Crystal  System  Theory  Remark  Shift of the highest occupied level from its position in the polar Pca2_1 film, using anion alignment [eV]  ΔE_CBM vs polar Pca21 film (anion alignment) [eV]
orthorhombic antipolar ZrO2 (space group No. 61, Pbca) containing gallium on 12.5% of its cation sites and charge-balancing oxygen vacancies on 3.12% of its O sites  in-plane lattice fixed to the polar phase's (111) plane at 0% biaxial strain, most stable orientation of this phase, one Zr28Ga4O62 special quasirandom structure  HSE06 on r2SCAN+rVV10 geometries  not checked against measurements; the polar phase is strongly distorted  0.00  -0.13
polar orthorhombic (Pca21) ZrO2 with Ga on 6.25% of the cation sites and compensating vacancies on 1.56% of the O sites  clamped to the polar phase's (001) plane at -3% biaxial strain, in its own lowest orientation, one quasi-random Zr30Ga2O63 cell  HSE06 on r2SCAN+rVV10 geometries  not checked against measurements  -0.16  -0.29
orthorhombic antipolar Hf0.5Zr0.5O2 (space group No. 61, Pbca) containing aluminum on 12.5% of its cation sites and charge-balancing oxygen vacancies on 3.12% of its O sites  in-plane lattice fixed to the polar phase's (111) plane at 0% biaxial strain, most stable orientation of this phase, one Hf14Zr14Al4O62 special quasirandom structure  HSE06 on r2SCAN+rVV10 geometries  not checked against measurements; the polar phase is strongly distorted; a more distorted form of the stress-free polar phase is lower  0.05  0.50
monoclinic (P21/c) Hf0.5Zr0.5O2 with Sr on 3.12% of the cation sites and compensating vacancies on 1.56% of the O sites  clamped to the polar phase's (001) plane at 0% biaxial strain, in its own lowest orientation, one quasi-random Zr16Hf15SrO63 cell  HSE06 on r2SCAN+rVV10 geometries  not checked against measurements  -0.03  0.17
polar orthorhombic (Pca21) Hf0.5Zr0.5O2 with Sr on 6.25% of the cation sites and compensating vacancies on 3.12% of the O sites  clamped to the polar phase's (001) plane at -2% biaxial strain, in its own lowest orientation, one quasi-random Hf15Zr15Sr2O62 cell  HSE06 on r2SCAN+rVV10 geometries  not checked against measurements  -0.04  -0.08
polar orthorhombic (Pca21) HfO2 with Be on 3.12% of the cation sites and compensating vacancies on 1.56% of the O sites  clamped to the polar phase's (111) plane at +2% biaxial strain, in its own lowest orientation, one quasi-random Hf31BeO63 cell  HSE06 on r2SCAN+rVV10 geometries  not checked against measurements  0.00  0.00
polar Pca2₁ Hf0.5Zr0.5O2 containing Ba on 3.12% of cation sites together with compensating O-site vacancies on 1.56% of O sites  in-plane lattice fixed to the polar phase's (001) plane at +3% biaxial strain, most stable orientation of this phase, one Zr16Hf15BaO63 special quasirandom structure  HSE06 on r2SCAN+rVV10 geometries  not checked against measurements  -0.15  0.15